Simulation summary

## Al substituting for Ru at the metastable form of the coincidence interface of RuAl(110) with O-terminated α-quartz SiO2(0001), lowest-energy site, 1 antisite per 1.26 nm², 10:6 surface-cell coincidence, twist 0°, SiO$_{2}$ strain 1.1% and -1%
r²SCAN results
remark: an idealized interface, with no sites tried inside the SiO2; the partner has distorted; the clean interface may be only metastable; may not be fully relaxed; the host has moments that may be an artifact; the interface was relaxed in a higher electronic state
shortest Al-O distance from the antisite atom: 1.80 Å
Bader charge of the Al antisite atom: 2.22 e
Voronoi volume of the Al antisite atom: 13.8 Å³